First-principles data

DFT (r2SCAN) run on Fe2CoAl (P4/nmm) finished: maximum atomic magnetic moment μ_max = 2.79 Bohr magnetons, saturation magnetization = 1.55 T, magnitude of the spin polarisation P at the Fermi energy = 19 %, E(lowest non-FM order) − E(FM) = 112 meV per magnetic atom